Calculated properties

- tetragonal (P42/nmc) phase of HfO2 doped with Mg on 3.12% of cation sites, with 1.56% of the O sites vacant for charge compensation, clamped to the polar phase's (111) plane at -2% biaxial strain, in its own lowest orientation, one quasi-random Hf31MgO63 cell: r2SCAN+rVV10 (remark: the tetragonal cell is distorted, and is tetragonal only on average) effective coordination number of Mg 4.9, d_mean(Mg), bond length 2.054 angstrom, effective coordination number of Hf 6.6, d_mean(Hf), bond length 2.126 angstrom, effective coordination number of O 3.4, d_mean(O), bond length 2.126 angstrom
- aqueous cleavage of the Si-O bond of SiF3-OAs(OH)2 (a cluster model of arsenic-doped oxide) by acid hydrolysis with H3O⁺, 3 further explicit waters, etchant at 1 mol/L, associative path: r2SCAN-D4/SMD//B3LYP-D4 (remark: this method missed its lab check; probably too high, as the hydronium must stay beside the bond) Gibbs free energy of the fourth transition state (Si-O bond cleavage) relative to the separated reactants at 25 °C 47.7 kJ mol⁻¹, ΔG(separated reactants → product complex) at 25 °C 27.4 kJ mol⁻¹
- a single Mo adatom on two layers of pseudomorphic Rh on Ru(0001): PBEsol (remark: the same calculation in r2SCAN+rVV10 missed its lab check on metal adatoms; the added element's arrangement is assumed) adsorption energy referenced to the isolated gas-phase atom (negative if bound) -6.161 eV
- C (Fd-3m), Mn on C's site, charge -1, no free-carrier scattering, 1e20 defects/cm³: r2SCAN + T-matrix and Boltzmann transport (remark: this method missed its lab check on dopants that give free carriers) lattice thermal conductivity κL at room temperature for a boundary mean free path of 20 nm 62.1 W/m-K, lattice thermal conductivity κL at room temperature for a boundary mean free path of 100 nm 164 W/m-K, lattice thermal conductivity κL at room temperature for a boundary mean free path of 1000 nm 315 W/m-K
- P42/nmc tetragonal Hf0.5Zr0.5O2 containing 6.25% carbon on the metal sites, stress-free, one quasi-random Hf15Zr15C2O64 cell: r2SCAN+rVV10 (remark: not checked against measurements; the tetragonal cell is distorted, and is tetragonal only on average) pseudocubic lattice parameter, shortest axis 5.079 angstrom, intermediate-length cell edge in the pseudocubic setting 5.084 angstrom, maximum pseudocubic lattice parameter 5.186 angstrom
- periodic (100) heterostructure of rutile-structured TiO2 and HfO2, 2 and 1 cation planes in turn, stress-free, space group Pnn2, the ideal rutile cell's axes, single domain at 0 K and fixed strain: PBEsol (remark: the same calculation in r2SCAN+rVV10 missed its lab check; the rutile cell can't hold a distortion that may lower it; the cell is polar, so this may be a frozen ferroelectric's response; undoped rutile TiO2 comes out much too soft) out-of-plane εr between E = ±1 MV/cm 50.4, out-of-plane polarisation induced by a field of 1 MV/cm 4.37 μC cm⁻², out-of-plane ESD at 1 MV/cm 2.17 J/cm³
- amorphous In-Ga-Zn-O (In:Ga:Zn = 1:3:2), Zn atom (bonded to 3 O and 1 H; to 3 O without the defect; 1.69 Å from the defect) at an O vacancy holding one H (charge +1; as H on metal; the missing O was bonded to 1 In, 1 Ga and 1 Zn; nearest metals Zn at 1.7 Å, Ga at 2.0 Å, In at 2.6 Å, Ga at 3.1 Å and Ga at 3.2 Å): LAK on r2SCAN geometries (remark: such values missed their lab check; a learned potential made the glass) C_Q (e²qQ/h) of ⁶⁷Zn 24.1 MHz
- non-crystalline Al2O3 with 7.2 surface OH groups per square nanometer, full inhibitor layer of hexamethyldisilazane (bound by SiMe3(NHSiMe3) + H* → SiC3H9* + SiC3H11N), 1.11 nm² cell, 2.7 molecules per nm²: ωB97M-V//r2SCAN+rVV10 (remark: r2SCAN+rVV10 missed its lab check on layers' densities and losses; one patch of a glass that a learned potential made; the slab has a lower form; this layer may not form) layer-averaged reaction energy per molecule -0.93 eV, re-adsorption reaction energy of the least strongly bound molecule -0.88 eV
- SiCl2N(CH3)2 adsorbed on Si-terminated ZrSi2(021) (axes c < a < b): rev-vdW-DF2 (remark: this method missed its lab check) E_f vs. CH4(g), NH3(g), SiH4(g), HCl(g) and H2(g) -1.51 eV
- the gas-phase dissociative ionization e⁻ + TiCl3(OAc) → TiCl2(OAc)⁺ + Cl + 2 e⁻: r2SCAN-D4//ωB97X-D3(BJ) (remark: not checked against measurements) 0 K thermochemical threshold energy 11.19 eV
- gaseous AsMe2Ph, name: dimethyl(phenyl)arsine: binary-encounter-Bethe (BEB) theory on Hartree-Fock orbitals with an ωB97M-V threshold (remark: not checked against measurements) Maxwellian-averaged ionization rate coefficient at an electron temperature of 2 eV 1.2e-15 m³/s, Maxwellian-averaged ionization rate coefficient at an electron temperature of 3 eV 7.2e-15 m³/s, Maxwellian-averaged ionization rate coefficient at an electron temperature of 5 eV 3.8e-14 m³/s, Maxwellian-averaged ionization rate coefficient at an electron temperature of 10 eV 1.7e-13 m³/s
- the gas-phase ion-pair formation e⁻ + ScCl3(SMe2) → ScCl3⁻ + Me2S⁺ + e⁻: B2GP-PLYP-D3(BJ)//ωB97X-D3(BJ) (remark: not checked against measurements) 0 K thermochemical threshold energy 8.20 eV
- elementary step CHCHCHO* + * → CHCHCH* + O* on Cu(111): rev-vdW-DF2 (remark: this method missed its lab check) ETS − EIS, with the adsorbed reactant as initial state 1.52 eV
- reaction Ru(tmm)* → Ru(CH2C(CH)CH2)* + H* on Al-terminated RuAl(100), tmm: trimethylenemethane: harmonic transition-state theory on rev-vdW-DF2 (remark: this method missed its lab check on barriers; the barrier may be too low, as DFT didn't follow the whole path) log10 of the forward rate constant in s⁻¹ at 200 °C -4.0, log10 of the forward rate constant in s⁻¹ at 300 °C -1.1, log10 of the forward rate constant in s⁻¹ at 400 °C 0.9, log₁₀(k_−1/s⁻¹), reverse step, per site with θ = 1 for each reacting adsorbate, T = 300 °C 4.6
- NH3 binding to [Bi(NH3)4(H2O)4]³⁺ in water (giving [Bi(NH3)5(H2O)3]³⁺ + H2O): ωB97M-V/SMD//B3LYP-D4 with 12 explicit outer waters (remark: this method missed its lab check; the method's mean absolute error on like measurements is 1.8 log units) log10 of the association constant at 25 °C -0.4, standard reaction free energy ΔG° at 25 °C 2.3 kJ mol⁻¹
- the gas-phase dissociative electron attachment e⁻ + TiCl3(OCH2CF3) → TiCl3 + OCH2CF3⁻: r2SCAN-D4//ωB97X-D3(BJ) (remark: not checked against measurements) 0 K thermochemical threshold energy 1.76 eV
- [Ag(C2H8N2)(H2O)2]⁺ in aqueous solution, roughly tetrahedral, singlet, ligand bound by 2 amine N; ligand, in any protonation state: ethylenediamine: B3LYP-D4/C-PCM with no outer waters maximum harmonic vibrational wavenumber 3844 cm⁻¹
- polar Pca2₁ phase of Hf0.75Zr0.25O2 with 3.12 cat.% Sr and compensating vacancies on 1.56% of O sites, stress-free, one quasi-random Hf23Zr8SrO63 cell, single domain, axis 1 the long one and 3 along the polarization as counted from fluorite: r²SCAN (remark: not checked against measurements) piezoelectric strain constant d33 -1.7 pm/V, piezoelectric strain constant d31 -3.2 pm/V, piezoelectric strain constant d32 -2.6 pm/V, piezoelectric strain constant d15 -3.6 pm/V, piezoelectric strain constant d24 6.3 pm/V, thin-film piezoelectric coefficient d33,f along c, substrate-clamped -3.44 pm/V
- Si dangling bond (backed by two O and one Si) with added H near the interface of SiO2 on Si(001) (model 2), 0.9 Å into the amorphous SiO2 from interface 1: HSE06 (remark: one site in one model; the defect moves or rebonds away from this site; a lower structure may be missing; this method missed its lab check) BE relative to gas-phase atomic H (EF − EV = 0 in Si, positive = favorable binding) 1.98 eV, Eb vs. free H atom (EF at Si midgap, positive if bound) 2.54 eV, binding energy Eb with respect to a free H atom (EF at the Si CBM, Eb > 0 if bound) 3.11 eV
- amorphous Ga-Zn oxide (Ga:Zn = 2:1), Zn atom (bonded to 4 O; 3.14 Å from the defect) at an O vacancy (charge +2; the missing O was bonded to 1 Ga and 2 Zn; nearest metals Ga at 1.9 Å, Zn at 2.9 Å, Ga at 2.9 Å, Zn at 3.0 Å and Zn at 3.1 Å): r²SCAN (remark: such values missed their lab check; a learned potential made the glass; the sign means little, as η is near 1) C_Q (e²qQ/h) of ⁶⁷Zn -35.3 MHz, electric field gradient asymmetry parameter 0.95
- (100) facet of LiF, reaction Li* + F* + SiBr4(g) → Li vacancy + LiBr(g) + SiFBr3(g) at a top Li atom (originally bonded to 5 F), 1.18 nm² cell: ωB97M-V//r2SCAN+rVV10 (remark: r2SCAN+rVV10 missed its lab check on which materials etch) overall reaction energy, normalised to the number of atoms removed 3.03 eV
- interstitial N2 molecule in InGaZnO4 (amorphous, low density, 5.53 g/cm³), at a site beside a void where it rests at charge 0 as an N2 molecule, with N bonded to no metal, and N bonded to no metal, Fermi level at the conduction band minimum, against N2 gas: r²SCAN (remark: a learned potential made the glass; not checked against measurements; without dispersion; one site in one model) formation energy of the defect in the 0 charge state 0.48 eV
- the aqueous cleavage of the Si-F bond of Si(OSiH3)3-F (a cluster model of fluorinated SiO2) by acid hydrolysis with H3O⁺, 3 further explicit waters, etchant at 1 mol/L, associative path: B3LYP-D4/C-PCM (remark: this method missed its lab check; probably too high, as the hydronium must stay beside the bond) Gibbs free energy rise ΔG (25 °C, between the two barrier-defining points of ωB97M-V) 111.8 kJ mol⁻¹
- rhombohedral NbLiO3 (R3c), P interstitial defect: r2SCAN with HSE06 band edges + a polaron self-interaction correction (remark: a lower state may be missing; the host's gap is unsure) (2+/3+) defect level above the top of the valence band 4.28 eV, (2+/3+) defect level below the bottom of the conduction band 0.75 eV
- gas-phase reaction Si(NMe2)4 + HF → SiF(NMe2)3 + HNMe2: ωB97M-V//PBE0-D3(BJ) (remark: not checked against measurements; the barrier from the reactants' complex may be much higher) ΔH^‡ at 298 K for one step, referenced to isolated reactants 29.3 kJ mol⁻¹, ΔG‡ (298 K, 1 bar), one step, relative to separated reactants 75 kJ mol⁻¹, ΔG‡ (500 K, 1 bar), one step, relative to separated reactants 105 kJ mol⁻¹, ΔG‡ (700 K, 1 bar), one step, relative to separated reactants 136 kJ mol⁻¹
- gas-phase dissociative ionization e⁻ + Ru(CNMe) → Ru + CNMe⁺ + 2 e⁻, CNMe: methyl isocyanide: ωB97M-V//ωB97X-D3(BJ) (remark: not checked against measurements; an atom's spin-orbit lowering may be too small) 0 K thermochemical threshold energy 13.17 eV
- the gas-phase ion-pair formation e⁻ + LuOCl → LuO⁺ + Cl⁻ + e⁻: r2SCAN-D4//ωB97X-D3(BJ) (remark: not checked against measurements) 0 K thermochemical threshold energy 7.79 eV
- non-crystalline SiO2 with 4.1 surface OH groups per square nanometer, reaction O-[C8H11O2Si]* + Hf(NMe2)4 → O-Hf(NMe2)3* + [C8H11O2Si]NMe2 (Hf(NMe2)4 = tetrakis(dimethylamido)hafnium) at a full inhibitor layer of trimethoxy(phenyl)silane (bound by SiPh(OMe)3 + H* → SiC8H11O2* + CH4O; 2.1 per nm²), less one molecule per cell,, 1.45 nm² cell: optB88-vdW//r2SCAN+rVV10 (remark: not checked against measurements; one patch of a glass that a learned potential made; the reference layer relaxed to a lower form; the slab has a lower form) ΔE_rxn (separated reactants → adsorbed products) -0.66 eV, E(separated products) − E(separated reactants) -0.13 eV
- gas-phase EI fragmentation pathway V(O)H + e⁻ → VO + H⁺ + 2e⁻: PBE0-D3(BJ)//ωB97X-D3(BJ) (remark: not checked against measurements) 0 K thermochemical threshold energy 15.94 eV
- gas-phase EI fragmentation BHCl + e⁻ → [BCl]⁺ + H + 2e⁻: B2GP-PLYP-D3(BJ)//ωB97X-D3(BJ) (remark: not checked against measurements) 0 K thermochemical threshold energy 12.50 eV
- the reaction Rh(CH3)(CO)2* → Rh(CO)2* + CH3* on Rh(111): rev-vdW-DF2 length of the breaking Rh-C bond in the transition state 2.44 angstrom, magnitude of the imaginary frequency at the transition state in the rigid-slab approximation 58 cm⁻¹, net QTAIM charge on the adsorbate in the transition state -0.49 e, ZPE(TS) − ZPE(reactant state) -0.06 eV
- an N dangling bond (backed by two Si) near the interface of Si3N4 on Si(001), 0.1 Å into the Si from interface 2, total charge +1, reaction: N-H → bare N + H in a nearby bond: r²SCAN (remark: one path at one site in one model; the products have a lower arrangement; a carrier stays in the bands, so the reacting atoms have another charge; only H's modes are counted; not checked against measurements) ΔZPE of the forward barrier for H -0.147 eV, ΔE_ZPE‡ (forward, D) -0.104 eV, zero-point energy correction to the reverse barrier for hydrogen -0.038 eV, ZPE correction to the reverse activation energy (D) -0.027 eV, ΔE_ZPE (reaction, H) -0.109 eV, zero-point energy correction to the reaction energy, with deuterium -0.077 eV